First-principles data

indium monophosphide (InP), Li$_\text{In}$ center, charge -2, atom: P with 1 Li at 2.43 Å and 3 In at 2.52 Å, 2.4 Å from the defect by DFT (r2SCAN) -> ground-state Bader charge of P -0.89 e, defect-induced change in the Bader charge on phosphorus -0.07 e